| crystal | system | functional | remark | result |
|---|---|---|---|---|
| monoclinic gallium oxide | F$_\text{O}$-Mg$_\text{Ga}$, charge 0, on the O site with 3 Ga at 1.84 to 1.94 Å and the Ga site with 6 O at 1.94 to 2.07 Å, atom: Mg with 5 O at 1.97 to 2.11 Å and 1 F at 2.11 Å, part of the defect | HSE06 ΔSCF on r2SCAN geometries | such values missed their lab check, which had only other elements; the frozen core may make Mg's shifts 10 to 20% too large | core-level Mg 2p binding-energy shift (relative to Mg on Ga's site at charge -1) 0.81 eV |
| an In dangling bond (backed by two P and one O) with Si in place of the In near the interface of Al2O3 on In-terminated InP(001) | 0.4 Å into the InP from interface 1, the upper cation-terminated (001) face of InP against Al2O3 | TASK | one site in one model; the same calculation in HSE06 missed its lab check | transition level above valence band of InP (+1/0) 0.90 eV |